DFT results

Compound, Space group, System, Theory, Median free path of the heat carriers [nm], Median group velocity vg of the heat carriers [km/s], Median phonon scattering time for heat-carrying modes [ps]
SiN2, Pa-3, at 300 K, r2SCAN, 180, 8.6, 19
Ag2FeSnSe4, Pmn21, at 300 K, r²SCAN+rVV10, 13, 1.3, 10
Bi6WO12, R-3, at 300 K, r²SCAN+rVV10, 16, 2.1, 7.6
Ca2MnTaO6, P21/m, at 300 K, r²SCAN+U, 25, 3.2, 6.8